| compound | case | theory | remark | result |
|---|---|---|---|---|
| fcc Rh(111) / 4 atomic planes of CsCl-type RuAl(110) / fcc Rh(111) junction | bottom electrode first and aligned with the top one, 10:5:10 matched surface cells, up to 3.2% strain, close-packed rows parallel | r2SCAN | an idealized interface | net Bader charge per unit area of the lower Rh -4.7 e/nm²; net Bader charge of the RuAl normalised by interface area 9.4 e/nm²; Bader charge transfer per unit area, top Rh (positive when this Rh donates electrons) -4.7 e/nm² |
| fcc-Rh(111)/melt-quenched-Ta₃SiN₂/fcc-Rh(111) stack with a barrier of about 10 Å | selected as lowest-energy of 3 small samples, stacking from the bottom, close-packed rows parallel, aligned leads | r2SCAN | a learned potential made the glass | net Bader charge per unit area of the lower Rh -6.7 e/nm²; net Bader charge of the Ta₃SiN₂ normalised by interface area 13.0 e/nm²; Bader charge transfer per unit area, top Rh (positive when this Rh donates electrons) -6.3 e/nm² |
| Rh(111) / Ir(111) heterojunction, both fcc | the lowest in energy of 3 small samples, listed from the bottom up, strained by up to 0.6%, close-packed rows parallel, with about 25% of the atoms exchanged at random between the two interfacial planes | r2SCAN | the mixing is imposed, and needn't be stable | net Bader charge per unit area of the lower Rh 1.0 e/nm²; Bader charge transfer per unit area, top Ir (positive when this Ir donates electrons) -1.0 e/nm² |
| Rh(111) / Al(111) heterojunction, both fcc | listed bottom to top, strain ≤ 2.6%, close-packed rows parallel | r2SCAN | an idealized interface | net Bader charge per unit area of the lower Rh -18.3 e/nm²; Bader charge transfer per unit area, top Al (positive when this Al donates electrons) 18.3 e/nm² |